Compound, Symmetry, System, Functional, Result
Ti2CuZnGe2, Pmn21, -, DFT-r2SCAN, volume 14.8 Å³/atom
Ho3Pa3Hf2O16, "Im-3m, No. 229", -, DFT-HSE06, volume 12.2 Å³/atom
W6AlGe, Pmma, -, DFT-r2SCAN, volume 15.5 Å³/atom
Na2ZrSnS4, "P2/c, No. 13", -, r2SCAN+rVV10, bulk modulus 48 GPa
CsMg4Ga5Te12, "P1, No. 1", -, DFT-r2SCAN, magnetic moment 0.00 μB/atom
Ag2ZnSnTe2S2, Fmm2, (012) surface, r2SCAN+rVV10, surface energy 0.41 J/m2
Li5AlTe4, P21/m, interstitial H, DFT-r2SCAN, binding energy of one added H atom -1.78 eV; volume that one added H atom takes up 4.0 Å³; change of the cell's net moment with one H atom added 0.00 μB
Ni4Zn3Ge, "Im-3m, No. 229", "(110) slab, slab: large", RPBE, adsorption energy of H by RPBE -0.40 eV; adsorption energy of S by RPBE -1.36 eV; adsorption energy of H less that of S by RPBE 0.96 eV
Mg3In2AlP3Se3, "Pmn21, No. 31", -, DFT-HSE06, calculated band gap 2.60 eV
LaInN2, Pbca, -, DFT-HSE06, calculated band gap 2.24 eV
K2SnTe5, "I4/mcm, No. 140", -, G0W0@r2SCAN (with r2SCAN's spin-orbit coupling added), calculated least direct gap by G0W0 with spin-orbit coupling 1.09 eV; calculated excess of the least direct gap over the band gap by G0W0 with spin-orbit coupling 0.04 eV
Sr2Bi2O2Se3, "C2/m, No. 12", -, DFT-HSE06, calculated band gap 1.69 eV
2H-AuAlO2, P63/mmc, -, "the study of doping limits (r2SCAN, against HSE06's band edges)", p-type doping limit above the valence-band top -2.04 eV; n-type doping limit below the conduction-band bottom 1.18 eV
FeCo7Si16, "Fm-3m, No. 225", -, DFT-r2SCAN, magnetic moment 0.00 μB/atom
AsTeSe, "C2/m, No. 12", "neutral Te vacancy defect, Te-rich", r2SCAN+rVV10, formation energy 0.49 eV
Hf4Ge7MoF32, "Pm, No. 6", -, r2SCAN+rVV10, formation energy -2.97 eV/atom